Calculated properties

Task: estimate the GGA-PBEsol result for Sn₂CO₆ [C222, no. 21] (remark: doubtful).
Answer: harmonic average of the effective mass of holes over crystal directions 4.787 m0

Task: estimate the rev-vdW-DF2 result for Sc2Ge2Te5 [P-3m1] (+1% uniaxial strain along [11-20], other dimensions held) (remark: doubtful).
Answer: harmonic average of the effective mass of holes over crystal directions 0.657 m0